First-principles data

GGA-PBEsol gives a neutral N-on-Al antisite in Ti2AlN (P63/mmc) (32-atom cell, from the pure elements) (remark: doubtful: it includes the strain energy of another functional's geometry) a formation energy of 1.96 eV.

LDA gives neutral V_{Ag} (4-fold site) in LiAg3O2 (Ibam, No. 72) (24-atom supercell, referenced to the pure elements) (remark: doubtful: it includes the strain energy of another functional's geometry) a formation energy of 1.52 eV.

LDA gives neutral Sc_{Y} (site 2 of 2) in YScAlN3 (P1, No. 1) (24-atom supercell, referenced to the pure elements) (remark: doubtful: it includes the strain energy of another functional's geometry) a formation energy of -0.56 eV.

PET-OMAD-S (machine-learned potential) gives a neutral Y vacancy (10-fold site) in Y2Pt2SiTe (R3m) (24-atom cell, from the pure elements) a formation energy of 3.70 eV.

r²SCAN predicts that neutral Pt_{Al} (13-fold site) in Pt3Zn3Al2 (Pm, No. 6) (32-atom supercell, referenced to the pure elements) has a formation energy of 0.83 eV.

GGA-PBEsol gives a neutral Pt-on-Ir antisite in IrPtSi2 (P21/m) (32-atom cell, from the pure elements) a formation energy of 0.09 eV.

r²SCAN gives a neutral O interstitial in delta-Pd2Al3 (P-3m1) (30-atom cell, Pd-rich) (remark: doubtful: it includes the strain energy of another functional's geometry) a formation energy of -2.02 eV.

GGA-PBEsol predicts that neutral Al_{Au} in Al2Au (I4/mcm, No. 140) (24-atom simulation cell, Au-rich chemical potentials) has a formation energy of 0.98 eV.

LDA predicts that neutral V_{Sc} in ScInGa2O6 (R3, No. 146) (40-atom supercell, referenced to the pure elements) (remark: doubtful: it includes the strain energy of another functional's geometry) has a formation energy of 13.77 eV.

PET-OMat-S (machine-learned potential) predicts that neutral Ge_{i} in ordered ThSi0.5Ge0.5 (Pmc21, No. 26) (32-atom supercell, referenced to the pure elements) has a formation energy of 2.06 eV.

r²SCAN gives a neutral Pt-on-Ge antisite in TiPtGe (R3m) (under -0.5% of biaxial strain in the (111) plane, 24-atom cell, from the pure elements) a formation energy of 2.34 eV.

r²SCAN predicts that neutral O_{i} in LaPd2Sb2 (P4/nmm, No. 129) (30-atom supercell, referenced to the pure elements) has a formation energy of -1.70 eV.

rev-vdW-DF2 predicts that neutral V_{Pt} in TiPtSe4 (P-3m1, No. 164) (24-atom supercell, referenced to the pure elements) (remark: doubtful: it includes the strain energy of another functional's geometry) has a formation energy of 2.98 eV.

GGA-PBEsol predicts that a neutral Li interstitial in InAlAsP (Pmm2) (32-atom cell, from the pure elements) has a formation energy of 0.21 eV.

MACE-MPA-0 (machine-learned potential) gives a neutral Si vacancy in Zr3SiO8 (P-43m) (48-atom cell, from the pure elements) a formation energy of 14.13 eV.

r²SCAN predicts that neutral Al_{Ni} (9-fold site) in YNiAl (P-62m, No. 189) (27-atom supercell, referenced to the pure elements) (remark: doubtful: it includes the strain energy of another functional's geometry) has a formation energy of 0.41 eV.

PET-OMat-S (machine-learned potential) gives neutral Cu_{i} in ordered Si0.5Ge2.5N4 (Pm, No. 6) (28-atom supercell, referenced to the pure elements) a formation energy of 2.09 eV.

PET-OMat-S (machine-learned potential) gives neutral V_{Si} (next to 3 Ge and 1 Si) in ordered Si0.5Ge0.5 (Pmm2, No. 25) (32-atom simulation cell, Ge-rich chemical potentials) a formation energy of 2.88 eV.

PW91 predicts that neutral Cu_{Ta} in TaCu (R-3m, No. 166) (32-atom simulation cell, Cu-rich chemical potentials) (remark: doubtful: it includes the strain energy of another functional's geometry) has a formation energy of 0.44 eV.

GGA-PBEsol gives neutral B_{i} in CsSi (Cmcm, No. 63) (36-atom simulation cell, Cs-rich chemical potentials) a formation energy of 1.54 eV.

optB88-vdW predicts that neutral V_{In} (site 3 of 3) in ordered Sc0.5In0.5N (Amm2, No. 38) (24-atom supercell, referenced to the pure elements) (remark: doubtful: it includes the strain energy of another functional's geometry) has a formation energy of 4.22 eV.

r²SCAN gives neutral B_{i} in CsCl-type CoFe (32-atom simulation cell, Co-rich chemical potentials) (remark: doubtful: it includes the strain energy of another functional's geometry) a formation energy of 2.54 eV.

r²SCAN gives a neutral N vacancy (next to 2 W and 3 Zr) in ZrWN2 (P-6m2) (32-atom cell, from the pure elements) (remark: doubtful: it includes the strain energy of another functional's geometry) a formation energy of 1.58 eV.

GGA-PBE predicts that neutral V_{Ca} in CaPt3O4 (Pm-3n, No. 223) (32-atom supercell, referenced to the pure elements) has a formation energy of 4.42 eV.